- β-silicon nitride, substitutional phosphorus on the silicon site, total spin moment of 1 μB in the 0 charge state and 0 μB in the -1 charge state, with a metastable structure in the 0 charge state: HISS (remark: one charge is never the lowest (negative U); it has rearranged away from the named sites; one vibration describes it poorly; such values missed their lab check) S (q = 0, from the q = -1 geometry) 34, effective phonon energy ħΩ in charge state 0, along the 0/-1 configuration coordinate 69 meV, S (q = -1, from the q = 0 geometry) 58, effective phonon energy ħΩ in charge state -1, along the 0/-1 configuration coordinate 46 meV, luminescence band width at 0 K for capture of a hole by the defect with charge -1 0.55 eV
- isolated Sn atom on substrate-free 1T-TiS<sub>2</sub> single layer with a cross-layer S vacancy pair on nearest-neighbour top and bottom sites: r2SCAN+rVV10 (remark: this method missed its lab check; includes a lasting relaxation of the sheet; the empty opening is metastable) binding strength at the deepest site, measured from the isolated atom (positive if bound) 3.32 eV, ΔE<sub>TS</sub> for atom permeation, referenced to the gas-phase atom -1.59 eV, energy change on moving one Sn atom from the bulk to its most stable site 0.07 eV, transition-state energy for passing through the sheet, relative to bulk Sn 1.80 eV, relative energy of the deepest site (zero: adatom on pristine sheet) 0.13 eV, transition-state energy of through-layer migration, adatom on the pristine layer as reference 1.86 eV
- 3-atom Mo cluster on TiN(111) capped by 1 ML F occupying the N sites of the following layer, most stable cluster geometry obtained, surface reaction not included: r2SCAN+rVV10 (remark: this method missed its lab check; rests on an intact structure that is metastable against reacting with the surface; an idealized termination) energy gain per atom on clustering of isolated adatoms (positive if clustering is favourable) 1.62 eV, adatom detachment energy (one atom, final state an isolated adatom) 2.27 eV, energy per atom relative to the bulk metal 4.17 eV, binding energy per atom relative to free atoms (positive = bound) 1.82 eV
- Co on Mo's site beside a vacancy of S in free-standing monolayer 2H-MoS2: hybrid DFT (HSE06) (remark: such sites, shapes and spins missed their lab check) shortest Co–S interatomic distance at charge +1 2.20 Å, q<sub>Bader</sub>(Co), charge state +1 0.56 e, M<sub>tot</sub> (spin only, q = 0) 1 μ_B, shortest Co–S interatomic distance at charge 0 2.20 Å, q<sub>Bader</sub>(Co), charge state 0 0.59 e, M<sub>tot</sub> (spin only, q = -1) 0.0 μ_B